Simulation summary

1. HfCl4 (space group P2/c): r²SCAN+rVV10 pressure coefficient of the band gap dE_g/dP -177 meV/GPa, calculated dE_g/d ln V 2.35 eV, calculated slope of the minimum direct gap vs. ln(V/V0) 2.19 eV, hydrostatic bulk modulus 13.3 GPa
2. V3TaC (space group Pnma): r2SCAN meta-GGA (remark: metallic, and in good metals electrons carry most of the heat) B/G 1.81, compressional wave velocity 6.73 km/s, vt 3.80 km/s, average sound velocity 4.22 km/s, ΘD 547 K, minimum lattice thermal conductivity 1.5 W m-1 K-1
3. Ba2TeS (space group R3m): r²SCAN+rVV10 electron density-of-states effective mass 1.3 m_e, effective density of states at the conduction band edge at 300 K 3.6e+19 cm^-3, energy separation to the next conduction band 1.67 eV, effective mass of a hole (m*h) 1.8 m_e, m*_DOS,h 3.3 m_e, effective density of states for holes at T = 300 K 1.5e+20 cm^-3
4. Al2MgO4 (space group R3m): r2SCAN meta-GGA r2SCAN Eg w/o SOC 5.66 eV